Ordered Si-for-Ge substitution (1 per 8 Ge sites) in germanium [Fd-3m] (neutral Ge7Si cell of symmetry P-43m, in shear on (111) along [11-2], other stresses relaxed) was studied in RPBE, where its true shear stress (at 1.4% shear strain) equals 0.55 GPa, its true shear stress (at 3.5% shear strain) equals 1.33 GPa, its true shear stress (at 7% shear strain) equals 2.49 GPa, its true shear stress (at 10.5% shear strain) equals 3.48 GPa, its true shear stress (at 14% shear strain) equals 4.25 GPa and its true shear stress (at 17.5% shear strain) equals 4.82 GPa.
silicon [Fd-3m] (in shear on (001) along [100], other stresses relaxed) was studied in RPBE, where its true shear stress (at 1.4% shear strain) equals 1.04 GPa, its true shear stress (at 3.5% shear strain) equals 2.60 GPa, its true shear stress (at 7% shear strain) equals 5.17 GPa, its true shear stress (at 10.5% shear strain) equals 7.51 GPa, its true shear stress (at 14% shear strain) equals 9.41 GPa and its true shear stress (at 17.5% shear strain) equals 11.1 GPa.
zinc(II) oxide [P63mc] (wurtzite structure, in shear on (11-20) along [0001], other stresses relaxed) was studied in GGA-PBEsol (remark: past the first instability in r2SCAN), where its true shear stress (at 28% shear strain) equals 9.48 GPa, its true shear stress (at 30.3% shear strain) equals 9.83 GPa, its true shear stress (at 31.5% shear strain) equals 9.73 GPa, its true shear stress (at 32.4% shear strain) equals 9.54 GPa, its true shear stress (at 33.2% shear strain) equals 8.96 GPa and its true shear stress (at 35% shear strain) equals 2.57 GPa.
zirconium diboride [P6/mmm] (AlB2-type structure, in shear on (0001) along [2-1-10], other stresses relaxed) was studied in RPBE, where its true shear stress (at 21% shear strain) equals 37.4 GPa.
Within r²SCAN, silicon carbide [F-43m] (in shear on (111) along [1-10], other stresses relaxed) is found to have a true shear stress (at 42% shear strain) of 33.0 GPa.
Within r²SCAN, an ordered alloy with Ca on 1 of 8 Al sites in AlN [P63mc] (wurtzite structure, neutral Al7CaN8 cell of symmetry Cm, in shear on (10-10) along [-12-10], other stresses relaxed) (remark: the cell distorts with no load, and only one orientation of that was followed) is found to have a true shear stress (at 21% shear strain) of 12.1 GPa, a true shear stress (at 21.9% shear strain) of 12.0 GPa, a true shear stress (at 22.8% shear strain) of 11.6 GPa and a true shear stress (at 24.5% shear strain) of 3.80 GPa.
Within GGA-PBEsol, gallium(III) arsenide [F-43m] (under a constant hydrostatic pressure of 4 GPa, in shear on (111) along [11-2], other stresses relaxed, stress and strain counted from the hydrostatic state) is found to have a true shear stress (at 1.4% shear strain) of 0.50 GPa, a true shear stress (at 3.5% shear strain) of 1.19 GPa, a true shear stress (at 7% shear strain) of 2.20 GPa, a true shear stress (at 10.5% shear strain) of 3.06 GPa, a true shear stress (at 14% shear strain) of 3.75 GPa and a true shear stress (at 17.5% shear strain) of 4.24 GPa.
Within r²SCAN, molybdenum disilicide [I4/mmm] (C11b structure, in shear on (011) along [100], other stresses relaxed) (remark: past the first instability in r2SCAN) is found to have a true shear stress (at 17.5% shear strain) of 27.9 GPa, a true shear stress (at 19.2% shear strain) of 27.7 GPa and a true shear stress (at 21% shear strain) of 25.7 GPa.
Within RPBE, tantalum metal [Im-3m] (under a constant hydrostatic tension of 2 GPa, in shear on (112) along [-1-11], other stresses relaxed, stress and strain counted from the hydrostatic state) (remark: past the first instability in r2SCAN) is found to have a true shear stress (at 17.5% shear strain) of 5.72 GPa, a true shear stress (at 19.1% shear strain) of 5.76 GPa, a true shear stress (at 21% shear strain) of 5.70 GPa and a true shear stress (at 24.5% shear strain) of 5.10 GPa.
CoSi2 [Fm-3m] (fluorite-type structure, under a constant hydrostatic pressure of 4 GPa, in shear on (001) along [110], other stresses relaxed, stress and strain counted from the hydrostatic state) was studied in r²SCAN (remark: the structure may change to another form before the highest stress; past the first instability in r2SCAN), where its true shear stress (at 28% shear strain) equals 25.1 GPa, its true shear stress (at 31.5% shear strain) equals 28.2 GPa, its true shear stress (at 35% shear strain) equals 30.4 GPa, its true shear stress (at 38.5% shear strain) equals 31.0 GPa and its true shear stress (at 42% shear strain) equals 30.1 GPa.
Within r²SCAN, LiNbO3 [R3c] (LiNbO3-type structure, in shear on (0001) along [2-1-10], other stresses relaxed) is found to have a true shear stress (at 1.4% shear strain) of 0.83 GPa, a true shear stress (at 3.5% shear strain) of 2.10 GPa, a true shear stress (at 7% shear strain) of 4.30 GPa, a true shear stress (at 10.5% shear strain) of 6.13 GPa, a true shear stress (at 12.2% shear strain) of 6.80 GPa and a true shear stress (at 14% shear strain) of 7.12 GPa.
molybdenum [Im-3m] (in shear on (123) along [11-1], other stresses relaxed) was studied in GGA-PBEsol, where its true shear stress (at 1.4% shear strain) equals 1.95 GPa, its true shear stress (at 3.5% shear strain) equals 4.79 GPa, its true shear stress (at 7% shear strain) equals 9.13 GPa, its true shear stress (at 10.5% shear strain) equals 12.7 GPa, its true shear stress (at 14% shear strain) equals 15.3 GPa and its true shear stress (at 17.5% shear strain) equals 17.0 GPa.
Within RPBE, platinum [Fm-3m] (in shear on (111) along [1-10], other stresses relaxed) (remark: so low a stress is rough, and there may be a later peak; sensitive to the electronic smearing) is found to have a true shear stress (at 7% shear strain) of 1.26 GPa and a true shear stress (at 10.5% shear strain) of 0.61 GPa.
Within RPBE, indium(III) phosphide [F-43m] (in shear on (001) along [100], other stresses relaxed) is found to have a true shear stress (at 21% shear strain) of 7.82 GPa, a true shear stress (at 24.5% shear strain) of 8.76 GPa, a true shear stress (at 28% shear strain) of 9.43 GPa and a true shear stress (at 31.5% shear strain) of 9.14 GPa.
Within r²SCAN, LiTaO3 [R3c] (LiNbO3-type structure, in shear on (01-12) along [0-111], other stresses relaxed) is found to have a true shear stress (at 1.4% shear strain) of 1.26 GPa, a true shear stress (at 3.5% shear strain) of 3.14 GPa, a true shear stress (at 7% shear strain) of 6.35 GPa, a true shear stress (at 10.5% shear strain) of 9.54 GPa, a true shear stress (at 14% shear strain) of 12.4 GPa and a true shear stress (at 17.5% shear strain) of 13.9 GPa.
RuAl [Pm-3m] (under a constant hydrostatic pressure of 4 GPa, in shear on (110) along [001], other stresses relaxed, stress and strain counted from the hydrostatic state) was studied in GGA-PBEsol (remark: past the first instability in r2SCAN), where its true shear stress (at 21% shear strain) equals 19.8 GPa, its true shear stress (at 24.5% shear strain) equals 19.8 GPa and its true shear stress (at 28% shear strain) equals 19.4 GPa.
scandium trialuminide [Pm-3m] (L12 structure, in shear on (111) along [11-2], other stresses relaxed) was studied in RPBE, where its true shear stress (at 1.4% shear strain) equals 0.98 GPa, its true shear stress (at 3.5% shear strain) equals 2.36 GPa, its true shear stress (at 7% shear strain) equals 4.21 GPa, its true shear stress (at 10.5% shear strain) equals 5.19 GPa, its true shear stress (at 12.2% shear strain) equals 5.27 GPa and its true shear stress (at 14% shear strain) equals 5.35 GPa.
Pd [Fm-3m] (in shear on (111) along [1-10], other stresses relaxed) was studied in GGA-PBEsol, where its true shear stress (at 1.4% shear strain) equals 0.51 GPa, its true shear stress (at 3.5% shear strain) equals 1.21 GPa, its true shear stress (at 7% shear strain) equals 1.97 GPa, its true shear stress (at 10.5% shear strain) equals 2.33 GPa, its true shear stress (at 14% shear strain) equals 2.67 GPa and its true shear stress (at 16.5% shear strain) equals 2.84 GPa.
Within RPBE, SrTiO3 [Pm-3m] (cubic perovskite structure, in shear on (110) along [001], other stresses relaxed) (remark: in r2SCAN the structure is unstable, or nearly so, even before it's strained) is found to have a true shear stress (at 42% shear strain) of 33.3 GPa, a true shear stress (at 45.5% shear strain) of 33.0 GPa and a true shear stress (at 49% shear strain) of 32.4 GPa.
Within GGA-PBEsol, magnesia [Fm-3m] (in shear on (001) along [110], other stresses relaxed) is found to have a true shear stress (at 21% shear strain) of 22.8 GPa, a true shear stress (at 24.5% shear strain) of 23.2 GPa and a true shear stress (at 28% shear strain) of 22.4 GPa.
Within r²SCAN, tungsten [Im-3m] (under a constant hydrostatic tension of 2 GPa, in shear on (112) along [-1-11], other stresses relaxed, stress and strain counted from the hydrostatic state) is found to have a true shear stress (at 19.2% shear strain) of 18.5 GPa and a true shear stress (at 21% shear strain) of 17.8 GPa.
Within r²SCAN, WSi2 [I4/mmm] (C11b structure, in shear on (001) along [100], other stresses relaxed) is found to have a true shear stress (at 1.4% shear strain) of 3.09 GPa, a true shear stress (at 3.5% shear strain) of 7.73 GPa, a true shear stress (at 7% shear strain) of 15.2 GPa, a true shear stress (at 10.5% shear strain) of 22.0 GPa, a true shear stress (at 14% shear strain) of 28.3 GPa and a true shear stress (at 17.5% shear strain) of 33.8 GPa.
Ordered Al-for-Ga substitution (1 per 8 Ga sites) in gallium(III) nitride [P63mc] (wurtzite structure, neutral Ga7AlN8 cell of symmetry P3m1, in shear on (10-10) along [-12-10], other stresses relaxed) was studied in RPBE, where its true shear stress (at 21% shear strain) equals 17.2 GPa, its true shear stress (at 24.5% shear strain) equals 18.3 GPa, its true shear stress (at 28% shear strain) equals 18.7 GPa and its true shear stress (at 29.8% shear strain) equals 18.7 GPa.
nickel monoaluminide [Pm-3m] (in shear on (123) along [-1-11], other stresses relaxed) was studied in r²SCAN, where its true shear stress (at 21% shear strain) equals 6.45 GPa, its true shear stress (at 24.5% shear strain) equals 7.07 GPa, its true shear stress (at 28% shear strain) equals 7.49 GPa, its true shear stress (at 29.8% shear strain) equals 7.91 GPa, its true shear stress (at 31.5% shear strain) equals 8.09 GPa and its true shear stress (at 35% shear strain) equals 8.30 GPa.
Within RPBE, Ir [Fm-3m] (under a constant hydrostatic pressure of 4 GPa, in shear on (111) along [11-2], other stresses relaxed, stress and strain counted from the hydrostatic state) (remark: past the first instability in r2SCAN) is found to have a true shear stress (at 12.2% shear strain) of 17.9 GPa, a true shear stress (at 14% shear strain) of 18.5 GPa, a true shear stress (at 15.1% shear strain) of 18.6 GPa and a true shear stress (at 17.5% shear strain) of 18.1 GPa.
zirconium mononitride [Fm-3m] (in shear on (001) along [110], other stresses relaxed) was studied in GGA-PBEsol, where its true shear stress (at 21% shear strain) equals 25.7 GPa, its true shear stress (at 24.5% shear strain) equals 28.4 GPa, its true shear stress (at 28% shear strain) equals 29.9 GPa, its true shear stress (at 31.5% shear strain) equals 30.1 GPa and its true shear stress (at 35% shear strain) equals 29.2 GPa.
iron [Im-3m] (in shear on (001) along [100], other stresses relaxed) was studied in r²SCAN (remark: functionals differ widely for this metal), where its true shear stress (at 1.4% shear strain) equals 1.48 GPa, its true shear stress (at 3.5% shear strain) equals 3.31 GPa, its true shear stress (at 7% shear strain) equals 5.87 GPa, its true shear stress (at 10.5% shear strain) equals 9.19 GPa, its true shear stress (at 12.2% shear strain) equals 10.4 GPa and its true shear stress (at 13.5% shear strain) equals 10.7 GPa.
Within GGA-PBEsol, copper [Fm-3m] (in shear on (111) along [11-2], other stresses relaxed) is found to have a true shear stress (at 15.8% shear strain) of 2.44 GPa and a true shear stress (at 17.5% shear strain) of 2.33 GPa.
Within r²SCAN, Si3N4 [P63/m] (β-Si3N4-type structure, in shear on (10-10) along [-12-10], other stresses relaxed) is found to have a true shear stress (at 21% shear strain) of 23.4 GPa, a true shear stress (at 24.5% shear strain) of 27.1 GPa, a true shear stress (at 26.2% shear strain) of 28.8 GPa and a true shear stress (at 26.7% shear strain) of 29.0 GPa.